At the r2SCAN level, Zr3Nb2Sn3 (space group P63/mcm) shows a net magnetization of 0.00 μB/atom.

According to r2SCAN, trigonal YScPo2 (space group P-3m1) has a net magnetization of 0.00 μB/atom.

At the r2SCAN+rVV10 level, tetragonal Rb2CdSnTe4 (space group I-42m) shows a net magnetization of 0.00 μB/atom.

According to r2SCAN+rVV10, SrCaSb2S4F2 (space group P21) has a net magnetization of 0.00 μB/atom.

According to r2SCAN, tetragonal Pr8YGa (space group P4/mmm) (remark: 4f moments left out) has a net magnetization of 0.00 μB/atom.

According to r2SCAN, hexagonal Mg2BeB2C (space group P-6m2) has a net magnetization of 0.00 μB/atom.

At the r2SCAN+rVV10 level, cubic Bi2Nb3Te5 (space group I-43m) shows a net magnetization of 0.00 μB/atom.

According to r2SCAN+rVV10, trigonal GeSbTe (space group P3m1) has a net magnetization of 0.00 μB/atom.